compound  symmetry  method  result
Na2LiPSe4  I-4  r2SCAN+rVV10  in-plane electron effective mass m*ab 0.77 m_e; electron effective mass along c 0.61 m_e
SrBiO₃  C2/m  r2SCAN  conduction-band effective mass normal to the (001) plane 0.20 m_e; electron effective mass me* along the b direction 0.49 m_e; electron effective mass along a 0.58 m_e
Li₃LaY₂Se₆  C2/m  r2SCAN  electron effective mass me* along the b direction 0.48 m_e; electron effective mass at 7° from the normal to the bc plane 0.50 m_e; conduction-band effective mass at 7° from the c axis 0.56 m_e
C₁₂H₁₄AgF₆N₆P  C2/c  r2SCAN+rVV10  electron effective mass me* along the b direction 1.8 m_e
disulfur dichloride (S₂Cl₂)  Fdd2  r2SCAN+rVV10  electron effective mass along c 2.7 m_e; electron effective mass me* along the b direction 3.3 m_e; electron effective mass along a 7.1 m_e
C₇H₅BF₂O₃  P2₁/c  r2SCAN+rVV10  electron effective mass along a 3.3 m_e; electron effective mass me* along the b direction 5.0 m_e
CsRbS  P4/nmm  r2SCAN+rVV10  in-plane electron effective mass m*ab 0.36 m_e; electron effective mass along c 0.38 m_e
SrAg₂SiSe₄  I222  r2SCAN+rVV10  electron effective mass along a 0.15 m_e; electron effective mass me* along the b direction 0.25 m_e; electron effective mass along c 0.38 m_e
TbYNBr3  C2/m  r2SCAN+rVV10  electron effective mass me* along the b direction 0.78 m_e; me* (15° from [100]) 1.5 m_e; effective mass of electrons at an angle of 15° to the normal of the ab plane 4.1 m_e
CsGdSeS  P-6m2  r2SCAN+rVV10  in-plane electron effective mass m*ab 0.54 m_e; electron effective mass along c 0.64 m_e
C₁₁H₁₂O₅S  P1̄  r2SCAN+rVV10  electron effective mass along a direction 12° from [101] 1.3 m_e; electron effective mass along a direction 27° from [11̄1̄] 5.3 m_e; me* at 14° from the (010) plane normal 9.8 m_e
K₈Sb₂Po  Immm  r2SCAN+rVV10  electron effective mass along a 0.19 m_e; electron effective mass me* along the b direction 0.20 m_e; electron effective mass along c 0.20 m_e
CuBeAsO4  I-4  r2SCAN  in-plane electron effective mass m*ab 0.44 m_e; electron effective mass along c 0.48 m_e
SrMn₅Cl₁₂  C2/m  r2SCAN+U+rVV10  electron effective mass me* along the b direction 1.4 m_e; electron effective mass along a 1.4 m_e
GaAm₃O₆  Cmc2₁  r2SCAN  electron effective mass along a 18 m_e; electron effective mass along c 18 m_e
CuSeO3  P21/c  r2SCAN  electron effective mass me* along the b direction 3.3 m_e; conduction-band effective mass at 7° from the c axis 9.1 m_e; electron effective mass at 7° from the normal to the bc plane 29 m_e
ordered Zr₀.₅Ti₀.₅Br₂  Cm  r2SCAN+U+rVV10  electron effective mass me* along the b direction 2.1 m_e; electron effective mass along c 19 m_e
Pb3IrO7  Cmcm  r2SCAN  electron effective mass along c 0.80 m_e; electron effective mass me* along the b direction 0.83 m_e; electron effective mass along a 4.0 m_e
SrSeS₂  C2/c  r2SCAN+rVV10  me* (3° from [100]) 0.29 m_e; electron effective mass me* along the b direction 0.41 m_e; effective mass of electrons at an angle of 3° to the normal of the ab plane 1.9 m_e
GdBiTe₃  R3m  r2SCAN+rVV10  in-plane electron effective mass m*ab 0.83 m_e; electron effective mass along c 1.1 m_e
KYVBr₆  P3̄1c  r2SCAN+U+rVV10  in-plane electron effective mass m*ab 7.5 m_e; electron effective mass along c 17 m_e
Ga₂₇As₂₅N₂  P1  r2SCAN  electron effective mass along a direction 15° from [11̄1̄] 0.064 m_e; effective mass of electrons in the plane perpendicular to that direction 0.060 m_e
Rb3Mn2Cl7  I4/mmm  r2SCAN+U+rVV10  in-plane electron effective mass m*ab 1.5 m_e; electron effective mass along c 49 m_e
Li₂Y₂NpS₆  C2/m  r2SCAN  electron effective mass me* along the b direction 1.9 m_e; electron effective mass along a 8.2 m_e